Calculated properties

Ir3In2Al (space group P4/mmm), +1.2% biaxial strain in the (001) plane
functional: TM
DOS near EF (about ±0.2 eV): 0.321 states/eV per atom
elastic strain energy: 3.448 meV atom⁻¹
direction-averaged in-plane stress σip (positive for tension): 3.107 GPa